Computed values

Crystal; Space group; System; Theory; Result; observed
φ-AgIn2; I4/mcm; Ir substituting for Ag, 1 in 8; r²SCAN; "a-axis length 6.850 Å; unit-cell edge length c 5.635 Å; average bond length at the dopant site (10 nearest neighbors) 2.835 Å; ΔV/V (per-atom volumes) -1.646 %"; -
Ti3TaGa2C2; P3m1; -; r²SCAN; "a-axis length 3.071 Å; unit-cell edge length c 13.44 Å; theoretical density 7.386 g/cm3; mean NN distance 2.290 Å; minimum interatomic distance 2.103 Å"; -
L12 Ni3Fe; Pm-3m; Re substituting for Fe, 1 in 8; r²SCAN; "a-axis length 3.524 Å; average bond length at the dopant site (12 nearest neighbors) 2.505 Å; ΔV/V (per-atom volumes) 0.923 %"; -
GdAl3C3; P63/mmc; -; PBEsol; "a-axis length 3.425 Å; unit-cell edge length c 17.28 Å"; -
CeRu2P2; I4/mmm; selenium atom occupying a phosphorus lattice site, 1 of 10 replaced; r²SCAN; "a-axis length 4.020 Å; unit-cell edge length c 10.41 Å; average bond length at the dopant site (5 nearest neighbors) 2.587 Å; ΔV/V (per-atom volumes) 5.014 %"; -
elemental selenium (Se); P3121; -; rev-vdW-DF2; "a-axis length 4.115 Å; unit-cell edge length c 5.163 Å"; a = 4.364, c = 4.959 Å (hexagonal, 299 K, X-ray diffraction)
CaZnP; C2/m; -; r²SCAN; "a-axis length 9.819 Å; lattice parameter b 4.074 Å; unit-cell edge length c 6.457 Å; theoretical density 3.571 g/cm3; mean NN distance 2.606 Å; interaxial angle β in the conventional cell 100.7 deg"; -
Pt2PdAl; P4/mbm; mercury atom occupying an aluminum lattice site, 1 of 8 replaced; r²SCAN; "a-axis length 5.354 Å; unit-cell edge length c 4.198 Å; average bond length at the dopant site (8 nearest neighbors) 2.733 Å; ΔV/V (per-atom volumes) 1.670 %"; -
RaSrBr4; R-3m; Na substituting for Sr, 1 in 4; r²SCAN; "a-axis length 5.456 Å; unit-cell edge length c 26.12 Å; average bond length at the dopant site (8 nearest neighbors) 3.298 Å; ΔV/V (per-atom volumes) -0.140 %"; -
KLiMnCl6; P312; -; HSE06; "a-axis length 6.360 Å; unit-cell edge length c 6.910 Å; theoretical density 2.152 g/cm3; mean NN distance 2.409 Å; minimum interatomic distance 2.279 Å"; -
Hf4Se5Te3; Pm; -; r2SCAN+D3(BJ); "a-axis length 6.531 Å; lattice parameter b 7.673 Å; unit-cell edge length c 6.630 Å"; -
face-centered cubic palladium; -; substitutional yttrium impurity, 1 of 27 replaced; r²SCAN; "a-axis length 3.935 Å; average bond length at the dopant site (12 nearest neighbors) 2.804 Å; ΔV/V (per-atom volumes) 2.225 %"; -